When tetragonal RuSn$_{2}$ (I4/mcm) is calculated with hybrid DFT (HSE06), the density of states N(E) averaged over approximately E$_{F}$ ± 0.4 eV is 0.454 states/eV per atom.
We ran DFT (r2SCAN) on a mercury dopant on an indium site (Hg$_{In}$) in rhombohedral InFeB$_{2}$O$_{6}$ (R-3) (1 in 7) (remark: not the ground state) and found that its ΔE$_{sub}$ is 4.99 eV.
We ran r2SCAN+SOC on the (10-10) surface of Y3PdAl5 (P-62m) (12.1 Å film) and found that its density of states N(E) averaged over approximately E$_{F}$ ± 0.2 eV is 0.632 states/eV per atom.
We ran DFT (r2SCAN) on a zirconium dopant on an indium site (Zr$_{In}$) (6-fold site) in trigonal Pt$_{2}$In$_{3}$ (P-3m1) (1 in 18) and found that its density of states N(E) averaged over approximately E$_{F}$ ± 0.4 eV is 0.268 states/eV per atom.
When a Cl atom occupying a Ru lattice site in FeSi-type ruthenium monosilicide (1/16 substitution) is calculated with DFT-PBEsol, the calculated energy separation between the highest filled and lowest empty states is 0.000 eV.
We ran HISS on Sb substituting for Au in TiAu4 (C2/m) (1 in 24) and found that its density of states N(E) averaged over approximately E$_{F}$ ± 0.4 eV is 0.374 states/eV per atom.
We ran DFT (r2SCAN) on monoclinic Y$_{3}$PAs$_{2}$ (C2/m) and found that its density of states N(E) averaged over approximately E$_{F}$ ± 0.4 eV is 0.089 states/eV per atom.
We ran DFT-PBEsol on orthorhombic BiAsS$_{3}$ (Pnma) (remark: doubtful: it relaxed to a cell whose proportions differ from the given one's by over 8%) and found that its calculated energy gap is 0.81 eV.
We ran r2SCANh on Se substituting for O in RbPO2H2 (Pnma) (1 in 16) (remark: doubtful: the cell isn't fully relaxed) and found that its calculated largest gap near E$_{F}$ is 5.438 eV and its calculated energy separation between the highest filled and lowest empty states is 5.438 eV.
When tetragonal CaYIn$_{6}$ (P4/mmm) is calculated with DFT-PBEsol, the density of states N(E) averaged over approximately E$_{F}$ ± 0.4 eV is 0.462 states/eV per atom.
When a vanadium dopant on a titanium site in tetragonal Sr$_{3}$TiO$_{5}$ (I4/mcm) (1 in 4) is calculated with EV93, the net spin magnetic moment per cell is 1.002 μB and the largest on-site spin moment is 0.878 μB.
We ran hybrid DFT (HSE06) on an antimony dopant on a tellurium site (Sb$_{Te}$) in tetragonal ordered HgSe$_{0.5}$Te$_{0.5}$ (I-42d) (1 in 8) and found that its calculated energy separation between the highest filled and lowest empty states is 0.000 eV.
Measurements on bulk ScB2 (P6/mmm) find a band gap of 0 eV (a metal, no gap). When the (10-11) surface of AlB2-type ScB$_{2}$ (P6/mmm) (17.1 Å film) is calculated with vdW-DF3-opt2, the calculated energy gap is 0.00 eV.
We ran r2SCAN+SOC on Al substituting for B in V5BGe3 (P63/mcm) (1 in 4) and found that its ΔE$_{sub}$ is 2.21 eV.
When hexagonal SrLiSn (P-6m2) is calculated with hybrid DFT (HSE06), the density of states N(E) averaged over approximately E$_{F}$ ± 0.4 eV is 0.196 states/eV per atom.
We ran PBEsol+SOC on orthorhombic Mn$_{2}$Fe$_{2}$PdNi$_{5}$ (Pmmm) and found that its magnetization M is 1.42 Bohr magnetons per atom.
We ran DFT-PBEsol on tetragonal MgHf$_{2}$Ni$_{2}$ (P4/mbm) and found that its second-order elastic constant C$_{33}$ is 197.0 GPa, its second-order elastic constant C$_{44}$ is 60.51 GPa, its ν$_{H}$ is 0.315, its aggregate compressional wave velocity V$_{P}$ is 4.449 km/s, its v$_{t}$ (polycrystal) is 2.312 km/s and its Debye characteristic temperature from elastic data is 303.3 K.
In the lab, ZnSe (F-43m) shows an ionisation energy of 6.82 eV (vacuum-cleaved surface). When the (11-20) surface of ZnSe (R3m) (8.0 Å film) is calculated with DFT (r2SCAN), the VBM depth below vacuum is 6.08 eV.
When the (100) surface of tetragonal NaBTiO$_{4}$ (I-4) (7.4 Å film) is calculated with HISS, the calculated minimum direct energy gap is 3.002 eV.
When Fe substituting for Co in TaCoCuAl (P4mm) (1 in 8) is calculated with DFT-PBEsol, the density of states N(E) averaged over approximately E$_{F}$ ± 0.4 eV is 0.652 states/eV per atom.
When orthorhombic RbSr$_{2}$BiO$_{5}$ (Immm) is calculated with DFT-PBEsol, the volume per atom is 17.0 Å3/atom.
When a neutral cadmium vacancy defect (Vac$_{Cd}$) in orthorhombic K$_{2}$CdSn (Cmcm) (32-atom cell, from the pure elements) is calculated with DFT (r2SCAN), the formation energy is 1.44 eV.
When the (11-20) surface of hexagonal KZnSb (P-6m2) (4.5 Å film) is calculated with DFT-PBEsol, the VBM depth below vacuum is 3.32 eV.
When the (110) surface of tetragonal TiRu$_{5}$Si$_{4}$ (P4/mmm) (6.2 Å film) is calculated with hybrid DFT (HSE06), the vacuum work function is 4.77 eV.